First-principles data

Q: What does r²SCAN give for the (010) face of Ag2SnSe3 (silver tin selenide) in #36 (remark: perhaps lowered by a distortion)?
A: The surface formation energy is 0.23 J/m².